DFT-r2SCAN predicts that a Zn atom (with a share of the trapped electrons; neighbours O at 1.97, 2.04 and 2.05 Å; nearest metal Ga at 2.50 Å; 4.31 Å from the defect) at interstitial H (charge -1; as a hydroxyl; nearest metals Ga at 2.2 Å, Zn at 2.3 Å, Ga at 2.7 Å, Ga at 2.7 Å and In at 3.0 Å) in InGaZnO₄ in the amorphous phase (remark: a learned potential made the glass; metals trap two of the electrons, and in HSE06 such forms are almost never as stable as charge +1) has a number of s electrons gained within the atom's sphere on introducing the defect of 0.08.